Simulation summary

## Y3NiGa3Sn2 (space group P-62m)
r²SCAN results
(ρλ)_max (worst transport axis): 20.4 ×10⁻¹⁶ Ω m²